Computed values

With PBEsol, we obtain for titanium disilicide in #63 (C49 structure, axes a < c < b, in shear on (010) along [100], other stresses relaxed) (remark: not checked against measurements; in r2SCAN an instability sets in before the peak) a shear strain (engineering) at peak stress of 22.8 %.

Calculations on CuZn in #221 (in shear on (110) along [1-11], other stresses relaxed) with RPBE (remark: not checked against measurements; so low a stress is rough, and there may be a later peak) yield a shear strain (engineering) at peak stress of 4.4 %.

With PBEsol, we obtain for tantalum metal in #229 (in shear on (123) along [-1-11], other stresses relaxed) (remark: not checked against measurements; in r2SCAN an instability sets in before the peak) a shear strain (engineering) at peak stress of 21 %.

With RPBE, we obtain for rhodium monosilicide in #198 (B20 structure, in shear on (001) along [110], other stresses relaxed) (remark: not checked against measurements) a shear strain (engineering) at peak stress of 19.2 %.